Computed values

ZrMo₂O₈ in C2/m (wavelength: 213, thickness: 1000, diameter: 30, bias: 2, gap: HSE06, bands: semilocal) was studied in a photodiode's simulation (drift-diffusion, with HSE06's gap and AMSET on r2SCAN's bands), where its photodetector bandwidth equals 3.23 GHz, its QE at 213 nm equals 100 %, its efficiency-bandwidth product equals 3.23 GHz and its photocurrent density at saturation equals 587.8 A/cm². Y3SbTe6 in C2/m was studied in r2SCAN+rVV10, where its enthalpy of formation equals -1.3 eV/atom. ScW₂C₃ in P6₃/mmc was studied in DFT-r2SCAN, where its volume per atom equals 11 Å3/atom. Within r2SCAN+rVV10, the (11-22) surface of LaY3Rh3PtSbTe3 in P63mc is found to have a γ_surf of 1.3 J/m^2. BeB₃₈As₃₈Te in P3 (temperature: 300) was studied in DFT-r2SCAN, where its relative weight of four-phonon processes in the scattering of heat-conducting phonons at 300 K (r2SCAN Boltzmann transport) equals 20.5 % and its r2SCAN BTE mean free path Λ_50 at 50% thermal conductivity accumulation at 300 K equals 492.2 nm. Li₂AuSn₂ in I4₁/amd was studied in r2SCAN, for the best-conducting or the mean polarisation, where its ħω_p of the lowest plasmon (most conductive polarisation or polarisation average) equals 12.21 eV. Within DFT-r2SCAN, OsTc₃N₂ in P3m1 is found to have a density of 12.70 g/cm³, an E_coh of 6.05 eV/atom and a N(E_F) of 0.716 per eV per atom. Ho₆WN₆F₆ in R3̄ was studied in DFT-r2SCAN (remark: 4f moments left out), where its net magnetization equals 0.0 Bohr magnetons per atom. Within Boltzmann equation in r2SCAN+U, with Cs's mass set to 39.1, CsCuO in Cmcm (temperature: 300, mass of: Cs, mass: 39.1) is found to have an off-diagonal fraction of the phonon thermal conductivity at 300 K in an r2SCAN+U BTE calculation with the mass of one atomic species changed of 6.90 %, a four-phonon scattering fraction for heat-carrying phonons at 300 K (BTE, r2SCAN+U, one element's mass changed) of 18.6 %, a Λ_50 at 300 K (phonon BTE, r2SCAN+U, mass of one element changed) of 8.5 nm, an a-axis lattice thermal conductivity at 300 K (BTE, r2SCAN+U, atomic mass of one element modified) of 1.47 W/m-K, a r2SCAN+U phonon thermal conductivity in the b direction at 300 K from the Boltzmann transport equation with one element's atomic mass changed of 1.19 W/m-K and a κ_L along c at 300 K (r2SCAN+U BTE, modified mass for one element) of 3.28 W/m-K. ordered Hf₀.₅Zr₀.₅Au₂ in P4/mmm was studied in DFT-r2SCAN, where its volume per atom equals 19 Å3/atom. PdZnAs(111) in F4̄3m was studied in DFT-r2SCAN, where its γ_surf equals 0.8 J/m^2. Within DFT-r2SCAN, Al2Ti6N9H2 in P-3m1 is found to have a net magnetization of 0.0 Bohr magnetons per atom. Au₄Al₃ in R3̄m was studied in DFT-r2SCAN, where its enthalpy of formation equals -0.3 eV/atom. LiYMgWN₄ in I4̄ was studied in DFT-r2SCAN, where its electronic dielectric permittivity ε_el (r2SCAN meta-GGA) equals 6.04. Within DFT-HSE06, TlTmS₂ in R3̄m (remark: 4f levels left out) is found to have a calculated minimum vertical gap between the valence and conduction bands of 3.28 eV and a calculated fundamental gap including spin–orbit effects of 1.74 eV. Ga₂Se₅(110) in I4/m was studied in r2SCAN+rVV10 (remark: may be polar), where its γ_surf equals 0.6 J/m^2. Within G0W0@r2SCAN, MgNiH₃ in Pm3̄m (start: r²SCAN) is found to have a G0W0 quasiparticle lifetime of electrons 2 eV above the Fermi level of 13.2 fs, a G0W0 electron inelastic mean free path at 2 eV of 9.0 nm, a quasihole lifetime at 2 eV from one-shot GW of 5.0 fs, a hole IMFP at 2 eV (G0W0) of 2.1 nm and a G0W0 electron inelastic mean free path at 5 eV of 2.6 nm. Na9Li3Fe6(PO4)8 in R3 was studied in r2SCAN+U, where its shear elastic modulus equals 26 GPa and its Young modulus equals 62 GPa. Ga₅AsTe₄ in R3m was studied in HSE06+D3, where its calculated band-gap energy equals 0.8 eV. Ba₇Ca₂Mn₅O₂₀ in C2 (temperature: 300) was studied in Boltzmann equation in PET-OMat, on a structure that the potential relaxed and DFT didn't, where its mean relative phonon linewidth at 300 K (BTE, machine-learning potential) equals 9.18 %. Within r2SCAN+rVV10, V2O5 in C2/m is found to have an incompressibility of 59 GPa. Experiment gives V2O5 (Pmmn) a bulk modulus of 50 GPa. Within DFT-HSE06, ZrGeO₄ in Cmmm is found to have an enthalpy of formation of -2.5 eV/atom. LiSb₃O₈ in P2₁/c was studied in DFT-r2SCAN, where its electron density-of-states effective mass equals 0.33 m0, its density of states effective mass of holes m_dh equals 15.35 m0, its minimum energy separation to the next conduction band for states near the CBM equals 0.91 eV, its minimum directional electron effective mass equals 0.32 m0, its heaviest principal electron mass equals 0.35 m0 and its splitting between the spin-up and spin-down conduction band minima equals 0.00 eV. Within DFT-r2SCAN, ScMgZn₂(111) in Fm3̄m is found to have a γ_surf of 1.4 J/m^2.